Computed values

- bilayer with WSi₂N₄ on top of BiTeCl: r²SCAN+rVV10 with HSE06 band edges (remark: unreliable, as it has next to no gap) conduction band step from the bottom layer to the top layer 2.912 eV
- bilayer with MoTe₂ on top of ZnPS₃: r²SCAN+rVV10 with HSE06 band edges conduction band step from the bottom layer to the top layer -0.334 eV
- bilayer with GeBi₂Te₄ on top of phosphorene: r²SCAN+rVV10 with HSE06 band edges conduction band step from the bottom layer to the top layer -0.970 eV
- bilayer with Bi₂Te₃ on top of InSe: r²SCAN+rVV10 with HSE06 band edges conduction band step from the bottom layer to the top layer -1.073 eV
- bilayer with BiTeI on top of Cu₂WS₄: r²SCAN+rVV10 with HSE06 band edges conduction band step from the bottom layer to the top layer -1.453 eV
- BiITe on ZrNCl: r²SCAN+rVV10 with HSE06 band edges conduction band step from the bottom layer to the top layer -0.206 eV
- bilayer with GeBi₂Te₄ on top of MoSeTe: r²SCAN+rVV10 with HSE06 band edges conduction band step from the bottom layer to the top layer -1.303 eV
- bilayer with BiTeBr on top of BiOBr: r²SCAN+rVV10 with HSE06 band edges conduction band step from the bottom layer to the top layer -0.792 eV